First-principles data

1. Mg2Zn2Si4P5N3 [P1, no. 1]: r²SCAN (remark: doubtful: it includes the strain energy of another functional's geometry) excess enthalpy over a mechanical mixture of P21 MgZnSi2N4 and P21 MgZnSi2P4 119.9 meV/atom